Simulation summary

- trigonal BaInGeH (P3m1, trigonal): DD-RSH-CAM calculated band gap 0.65 eV
- Zn2LaInSi (I4mm): PBEsol formation energy -0.39 eV atom⁻¹